crystal & space group & system & functional & remark & result \\
\hline
tetragonal MgAgBi & P4/nmm, no. 129 & - & HSE & - & density of states within about 0.2 eV of the Fermi energy 0.132 states/eV per atom; polycrystalline shear modulus in the Voigt-Reuss-Hill approximation 12.22 GPa; polycrystalline Young's modulus (Hill) 34.01 GPa; elastic stiffness constant C$_{11}$ 88.18 GPa; elastic stiffness constant C$_{12}$ 19.42 GPa; elastic stiffness constant C$_{13}$ 45.68 GPa \\
hexagonal ScRh$_{3}$ & P6$_{3}$/mmc, no. 194 & - & r²SCAN & - & density of states within about 0.2 eV of the Fermi energy 0.699 states/eV per atom \\
monoclinic V$_{3}$S$_{3}$SeTe$_{2}$ & Cm, no. 8 & cell parameters taken from Mo$_{3}$S$_{3}$SeTe$_{2}$ & LDA & - & density of states within about 0.2 eV of the Fermi energy 1.043 states/eV per atom; largest local magnetic moment (spin contribution) 0.000 μB \\
SrMg2PtCd & I4mm & - & HSE & - & density of states within about 0.2 eV of the Fermi energy 0.443 states/eV per atom \\
orthorhombic Cu$_{2}$SnTe$_{3}$ & Imm2, no. 44 & - & SG4 & - & density of states within about 0.2 eV of the Fermi energy 0.136 states/eV per atom \\
Ti2Cu3Ga & R-3m & - & r²SCAN & - & density of states within about 0.2 eV of the Fermi energy 0.512 states/eV per atom; spin polarization near the Fermi level -10.55 % \\
damiaoite (PtIn$_{2}$) & - & [110] axis strained by +2.25%, remaining dimensions unchanged & r²SCAN & - & density of states within about 0.2 eV of the Fermi energy 0.370 states/eV per atom; average electron speed at the Fermi level 11.67 10⁵ m/s; elastic strain energy 5.305 meV per atom; applied uniaxial stress (σ > 0 for tension) 3.312 GPa \\
cubic BaCa$_{3}$Pd & Pm$\bar{3}$m, no. 221 & - & r²SCAN & doubtful & density of states within about 0.2 eV of the Fermi energy 0.831 states/eV per atom \\